{"formula": "RuCo3", "sg": "R-3m", "xc": "DFT-PBEsol", "formation energy per atom [eV atom⁻¹]": 0.15}
{"formula": "YIn2BN4", "sg": "I4/mmm", "xc": "PET-OMAD-S (machine-learned potential)", "bulk modulus B [GPa]": 140}
{"formula": "stishovite (silica)", "case": "uniaxially strained by +3% along [100]", "observed": "unstrained SiO2 (stishovite (rutile structure), P42/mnm): density = 4.29 g/cm³ (298 K); unstrained SiO2 (stishovite, P42/mnm): a = 4.18, c = 2.66 Å (298 K)", "xc": "DFT-PBEsol", "cell parameter along the c axis [Å]": 2.670, "crystallographic density Dx [g/cc]": 4.171, "mean nearest-neighbor separation [Å]": 1.766, "shortest bond length from O to its first coordination sphere [Å]": 1.766, "maximum first-shell O–neighbour separation r_max [Å]": 1.839, "mean ε_trans [%]": -0.808}
{"formula": "Ba2SrSi6N2O12", "sg": "P3", "case": "under an applied pressure of 6 GPa", "xc": "GLLB-SC", "hole effective mass (harmonic mean over directions) [m_0]": 2.414}
{"formula": "ordered Ga0.5Al0.5P", "sg": "P3m1", "xc": "DFT (LDA)", "mean atomic volume [Å³ per atom]": 19.9}
{"formula": "TiNbCN", "sg": "Cm", "xc": "DFT-r2SCAN", "electronic DOS in a window of about ±0.4 eV centered on the Fermi energy [states/eV per atom]": 0.330}
{"formula": "α-gallium nitride", "observed": "band gap = 3.39 eV (bulk)", "xc": "GW (G0W0@PBE)", "calculated Eg [eV]": 2.80}
{"formula": "hcp yttrium", "xc": "LDA (VWN)", "electronic DOS in a window of about ±0.2 eV centered on the Fermi energy [states/eV per atom]": 2.021, "mean magnitude of the group velocity on the Fermi surface [10⁵ m/s]": 2.532}
{"formula": "AlN", "sg": "F-43m", "case": "+1.6% biaxial strain in the (110) plane, other dimensions held", "xc": "PBE+D3", "E(ε) − E(0) [meV per atom]": 8.091, "⟨σ∥⟩ (tension positive) [GPa]": 7.497}
{"formula": "ordered In0.75Ga0.25Te", "sg": "P3m1", "xc": "PET-OMat-S+D3(BJ) (machine-learned potential)", "mean atomic volume [Å³ per atom]": 33.7}
{"formula": "CdSe (cadmium selenide)", "sg": "Fm-3m", "observed": "CdSe (P63mc): density = 5.74 g/cm³ (300 K)", "xc": "DFT-PBE", "crystallographic density Dx [g/cc]": 6.764, "mean nearest-neighbor separation [Å]": 2.864, "lattice parameter a [Å]": 5.728, "minimum Cd–neighbor distance d_min [Å]": 2.864}
{"formula": "fluorite-type scandium dihydride", "xc": "DFT (LDA)", "electronic DOS in a window of about ±0.2 eV centered on the Fermi energy [states/eV per atom]": 0.247, "mean magnitude of the group velocity on the Fermi surface [10⁵ m/s]": 5.406}